DFT results

Formula & Symmetry & Functional & Volume per atom [Å³/atom] \\
\hline
ordered Si0.5Ge0.5O2 & Cmmm & SevenNet-l3i5+D3(BJ) (machine-learned potential) & 8.6 \\